- In-Ga-Zn oxide (amorphous, 1:3:2 metal atomic ratio), O atom (bonded to 1 In, 2 Ga and 1 Zn; 2.40 Å from the defect) at an O vacancy holding two H (charge +2; as one H on metal and a hydroxyl; the missing O was bonded to 2 In and 1 Ga; nearest metals Ga at 1.9 Å, In at 2.1 Å, In at 2.2 Å, Ga at 3.2 Å and Ga at 3.2 Å): HSE06 on r²SCAN geometries (remark: such values missed their lab check; a learned potential made the glass) ¹⁷O C_Q -3.56 MHz
- reaction of HBr with Zr(OH)₃–OZr(OH)₃ (model compound for ZrO₂) that cleaves the Zr–O linkage in aqueous solution, 3 extra explicit H2O, [preassociated etchant] = 1 M, via initial coordination of the entering group to the metal: ωB97M-V/SMD//B3LYP-D4 (remark: this method missed its lab check; includes the metal's uptake of water; the metal may hold too few waters; forms with a further bridge, which can be much lower, were left out) electronic complexation energy (reactant complex minus separated reactants) -172.1 kJ mol⁻¹, electronic energy of the first transition state (Zr-Br bond formation) relative to the separated reactants -145.7 kJ mol⁻¹, reaction intermediate electronic energy (bond not yet cleaved, incoming non-water group coordinated to the metal, zero at infinitely separated reactants) -179.7 kJ mol⁻¹, electronic energy change from the isolated reactants to transition state 2 (Zr-O bond dissociation) -128.2 kJ mol⁻¹, electronic energy of the product complex relative to the isolated reactants -139.3 kJ mol⁻¹
- In₂O₃ in the amorphous state, O atom (bonded to 4 In; 3.18 Å from the defect) at an O vacancy (charge 0; the missing O was bonded to 3 In; nearest metals In at 1.5 Å, In at 2.0 Å, In at 2.3 Å, In at 3.4 Å and In at 3.6 Å): HSE06 on r²SCAN geometries (remark: such values missed their lab check; a learned potential made the glass; it may ionize in a larger cell) ¹⁷O C_Q -2.15 MHz
- Si(100)-(2×1), with one Cl on each dimer atom, then modified (Cl replaced by F: 3.4 per nm²), recoil ejection of F from the surface, kick along the outward normal to the F atom, which has 1 F-Si bond to the surface and lies 0.42 Å below the highest atom, 1.18 nm² cell at 0 K: r²SCAN (remark: Bader's method divides the host's own bonds unreliably) pre-recoil average Bader net charge of the silicon atoms bonded to it 0.83 e
- a-InGaZnO₄ at a low density of 5.53 g/cm³, O atom (bonded to 1 In, 1 Ga and 1 Zn; 3.50 Å from the defect) at an O vacancy holding two H (charge 0; as two H on metals; the missing O was bonded to 4 In; nearest metals In at 2.1 Å, In at 2.3 Å, In at 2.3 Å, In at 2.5 Å and Zn at 3.5 Å): r²SCAN (remark: not checked against measurements; a learned potential made the glass; the structure isn't a minimum in HSE06; with the core hole its sign may differ) O 1s XPS binding energy shift (initial-state approximation) referenced to the mean of all O sites in the defect-free film -0.14 eV, defect-induced initial-state shift in the O 1s binding energy of the same atom -0.11 eV
- gas-phase reaction SiH3(NiPr2) → SiH(NiPr2) + H2: transition-state theory on ωB97M(2)//PBE0-D3(BJ) (remark: not checked against measurements) log10 k_uni (s⁻¹) in the high-pressure limit at 200 °C -15.7, log10 k_uni (s⁻¹) in the high-pressure limit at 300 °C -10.7, log10 k_uni (s⁻¹) in the high-pressure limit at 400 °C -7.1
- an isolated pair of neutral Ne and Ba atoms, lowest electronic state found, classical scattering by the repulsive part of the potential, by centre-of-mass energy: scalar-relativistic ωB97M-V (remark: not checked against measurements; the basis may hold a barely bound electron too tightly) MTCS at 3000 eV 0.499 Å²
- amorphous GaZnO_x (Ga/Zn = 5/1), O atom (bonded to 2 Ga and 1 Zn; 3.43 Å from the defect) at interstitial H (charge -1; as a hydroxyl; nearest metals Ga at 2.6 Å, Zn at 2.7 Å, Ga at 3.1 Å, Ga at 3.2 Å and Ga at 3.3 Å): r²SCAN (remark: not checked against measurements; a learned potential made the glass; metals trap two of the electrons, and in HSE06 such forms are almost never as stable as charge +1; includes a lasting rearrangement of the glass; without the cell's charged background, about 0.2 eV higher per unit of positive charge; with the core hole its sign may differ) O 1s XPS binding energy shift (initial-state approximation) referenced to the mean of all O sites in the defect-free film -0.76 eV, defect-induced initial-state shift in the O 1s binding energy of the same atom -0.86 eV
- dissociation of adsorbed Al(C₂H₅)(CH₃) into adsorbed Al(CH₃) and C₂H₅ on the Al-terminated Al₃Ta(110) surface: optB88-vdW//rev-vdW-DF2 (remark: this method puts whole depositions too far uphill) ΔE_rxn (species adsorbed separately) 0.25 eV
- HfO₂ (Pca2₁) doped with Ce at 12.5% of the cation sublattice, (001) thin film under 0% epitaxial strain, equal biaxial, one Hf₂₈Ce₄O₆₄ SQS supercell, single-domain, Cartesian 1 along the longest lattice vector of the polar cell, 3 along +P with fluorite as the zero of polarization: PBEsol (remark: not checked against measurements) C44 84 GPa, C55 80 GPa, C66 116 GPa
- C_Te point defect in suspended monolayer 2H-MoTe₂: rev-vdW-DF2 (remark: such values missed their lab check) trap level Et − Ev (0/-) 0.93 eV, trap depth Ec − Et (0/-) 0.18 eV, vacuum-referenced (0/-1) charge transition level -4.15 eV, trap level Et − Ev (-/2-) 1.53 eV, trap depth Ec − Et (-/2-) -0.43 eV, vacuum-referenced (-1/-2) charge transition level -3.55 eV
- one Co atom on free-standing monolayer 1T-SnS2 with one S vacancy in the upper face: rev-vdW-DF2 on r²SCAN+rVV10 geometries (remark: not checked against measurements; from below, a trap on the path costs more to leave) Eb(top→bottom) through the sheet, referenced to the landing site 1.34 eV, Ea for penetration of the sheet from below, from the landing site 2.16 eV